According to DD-PBE0 on HSE06 geometries, a nearest-neighbor Mg$_\text{Ga}$–Fe$_\text{Ga}$ pair in β-Ga$_2$O$_3$ (charge 0, spin 2, on the Ga site with 6 O at a mean 2.00 Å and the Ga site with 6 O at a mean 2.00 Å, about C1 symmetry) has a summed spin population Σρ(Fe) of 3.65 electrons, a summed spin population Σρ(Ga) of 0.04 electrons, a summed spin population Σρ(Mg) of 0.00 electrons and a summed spin population Σρ(O) of 0.31 electrons.